Calculated properties

MgO (space group Fm-3m), interstitial Ni, neutral, 1e20 defects/cm³
functional: r²SCAN + T-matrix and Boltzmann transport
remark: this method missed its lab check; rough, as an atom is too loosely held to be harmonic
lattice thermal conductivity at 300 K with a boundary scattering length of 20 nm: 14.4 W/mK
lattice thermal conductivity at 300 K with a boundary scattering length of 100 nm: 20.6 W/mK
lattice thermal conductivity at 300 K with a boundary scattering length of 1000 nm: 25.6 W/mK

Ir (space group Fm-3m), O trapped at a vacancy, O next to 3 Ir
functional: PBEsol on rescaled r²SCAN geometries
remark: not checked against measurements
binding energy Eb between the vacancy and the O interstitial (zero-point vibrations omitted, positive if binding is favourable): 2.24 eV
vacancy trap binding energy for the oxygen interstitial (attraction positive, r2SCAN ZPVE included): 2.27 eV

amorphous Si3N4 with 4.3 NH2 and 4.3 NH per nm², carrying the product of Mo(cht)(CO)3 → Mo(cht)(CO)2* + CO, reaction Mo(cht)(CO)2* + H2 → Mo(cht)(CO)(H2)* + CO, 1.16 nm² cell, gas at 10 Pa
functional: transition-state theory on ωB97M-V//r²SCAN+rVV10
remark: not checked against measurements; its edge-sharing tetrahedra may be unusually reactive; one patch of a glass that a learned potential made; the slab has a lower form; with estimated vibrations
log10(net TOF / s⁻¹) at 150 °C, without competing reactions: -18.4
log10(net TOF / s⁻¹) at 250 °C, without competing reactions: -14.2
log10(net TOF / s⁻¹) at 350 °C, without competing reactions: -11.4
log10(net TOF / s⁻¹) at 450 °C, without competing reactions: -9.3

cubic Al (aluminum) (space group Fm-3m), free-standing 0.75 nm diameter [111] nanowire, 19-atom repeat unit, axial transport at 300 K
functional: PBEsol on rescaled r²SCAN geometries
remark: not checked against measurements
ballistic conductance: 4.41 G₀
ballistic conductance per unit cross-sectional area: 0.773 ×10¹⁵ S/m²
specific ballistic conductance (G/A) divided by its bulk value: 0.523
conductivity normalised by its bulk value at the same constant τ: 0.286